{"formula": "orthorhombic Fe₃Co₇", "sg": "No. 38", "case": "+1% biaxial strain in the (001) plane", "xc": "PBEsol", "first-shell Fe bond distance (max.) [Å]": 2.500, "(001) out-of-plane strain [%]": -0.893}